1. tetragonal AgZnVS<sub>4</sub> (I-4, No. 82): TASK conduction-band effective mass 0.53 m0
2. rhombohedral ordered Sn<sub>0.25</sub>Si<sub>0.25</sub>Ge<sub>0.5</sub> (R3m, No. 160), (0001) plane strained biaxially by -3%: GAM average volume per atom 25 A^3/atom
3. orthorhombic Rb<sub>2</sub>SiP<sub>2</sub> (Ibam, No. 72): HLE17 conduction-band effective mass 0.83 m0
4. cubic VIr<sub>3</sub> (Pm-3m, No. 221), +1.5% [001] uniaxial strain: PBEsol calculated energy band gap 0.0 eV